Pd3Mo (No. 25) / EAM (force field) / bulk elastic modulus 153 GPa
AlZnCa (No. 189) / PET-MAD-S 1.6 (machine-learned potential) / bulk elastic modulus 56 GPa
NaLaSeS (C2/m) / DFT (PBEsol) / bulk elastic modulus 38 GPa
Cu2LiAu (No. 123) / hybrid DFT (HSE06) / bulk elastic modulus 94 GPa
CuAuTi4 (No. 123) / PET-OMat-S (machine-learned potential) / bulk elastic modulus 124 GPa
IrKS2 (No. 160) / PET-OMAD-S (machine-learned potential) / bulk elastic modulus 74 GPa
Ca2SCl2 (No. 164) / rVV10 / bulk elastic modulus 29 GPa
Pb2Ga2KCs (No. 99) / SevenNet-0 (machine-learned potential) / bulk elastic modulus 17 GPa
LiZn2AlSe4 (I-42m) / MACE-MPA-0 (machine-learned potential) / bulk elastic modulus 48 GPa
SrMgZnGa2 (I-4m2) / DFT (PBEsol) / bulk elastic modulus 51 GPa
Lu2Ge2O7 (C2/m) / MACE-MPA-0 (machine-learned potential) / bulk elastic modulus 142 GPa
RuNbSi (No. 129) / DFT (PBEsol) / bulk elastic modulus 218 GPa
SnPdMgSrGe (No. 20) / DFT (PBEsol) / bulk elastic modulus 64 GPa
GaW2C (No. 194) / hybrid DFT (HSE06) / bulk elastic modulus 232 GPa
GaAl3In2P6 (No. 1) / DFT (PBEsol) / bulk elastic modulus 80 GPa
V2ZnN (R-3m) / DFT (PBEsol) / bulk elastic modulus 184 GPa